compound; symmetry; case; theory; remark; bulk elastic modulus [GPa]; experiment
ReO3-type WO3; -; -; r2SCAN; -; 258; WO3 (P21/c): bulk modulus = 27 GPa
CoFe2Mn; C2/m, #12; -; MEAM (force field); -; 180; -
Ni; Fm-3m, #225; -; r2SCAN; -; 218; bulk modulus = 186 GPa (fcc)
LaRbSi2O6; P4/mmm, #123; -; MACE-MPA-0 (machine-learned potential); -; 198; -
ordered In0.5Ga0.5Bi; P3m1, #156; -; PET-OMAD-S (machine-learned potential); -; 36; -
CTiO4; F-43m, #216; -; PBE; -; 132; -
Mg2Cd2Se3Te; P3m1; -; SevenNet-0+D3(BJ) (machine-learned potential); -; 47; -
Ga2InSb3; R3, #146; -; MACE-MPA-0 (machine-learned potential); -; 46; -
Ir3Ru2Si10; I4/mmm, #139; -; PET-OMat-S (machine-learned potential); -; 180; -
cubic LiI; -; -; r2SCAN; -; 21; bulk modulus = 16.84 GPa (NaCl structure, Murnaghan fit to 45 kbar, piston displacement compression)
NbTaAg2O6; Cm, #8; -; MACE-MPA-0 (machine-learned potential); doubtful; 134; -
In2Pd2AgAu; P-6m2, #187; -; PET-OMat-S (machine-learned potential); -; 102; -
PbGe9; Imm2, #44; -; PET-OMat-S (machine-learned potential); -; 51; -
SnAl2Ga2O8; C2/m, #12; -; MACE-MPA-0 (machine-learned potential); -; 153; -
Mo3TaC4; Pm-3m, #221; lattice fixed to that of TaTi3C4; PBEsol; -; 387; -
Ga3NPAs; Imm2; -; PBEsol+D3(BJ); -; 97; -
Fe3Ta; Fm-3m, #225; -; MACE-MPA-0 (machine-learned potential); -; 197; -
CuCdO2; R3m, #160; -; MACE-MPA-0 (machine-learned potential); -; 100; -
Pb6Se5Te; P-6m2; -; PET-OMat-S (machine-learned potential); -; 36; -
FeCaBaH6; F-43m, #216; -; SevenNet-0 (machine-learned potential); -; 39; -
PbSnSi6; P-42m, #111; lattice fixed to that of SnGeSi6; MACE-MPA-0 (machine-learned potential); -; 103; -
In2MnSr; I4/mmm, #139; -; MACE-MPA-0 (machine-learned potential); not the ground state; 32; -
RuTiCN; R3m, #160; -; PET-OMAD-S (machine-learned potential); -; 259; -
Co3Ta3Ge2Si; P-6, #174; -; SevenNet-0 (machine-learned potential); -; 184; -